DFT results

## underdense amorphous InGaZnO4 of density 5.53 g/cm³, O atom (bonded to 1 In, 1 Ga and 1 Zn at 1.83 to 2.12 Å), undefected host, quenched structure no. 5
r2SCAN results
remark: such values missed their lab check; a learned potential made the glass
C_Q(¹⁷O): 5.20 MHz
EFG tensor asymmetry: 0.74